Computed values

crystal	theory	remark	electron barrier [eV]	hole barrier [eV]
WRh₃ on an InGaP₂(001) substrate	r²SCAN with HSE06 band edges	this method failed its lab check	0.90	0.83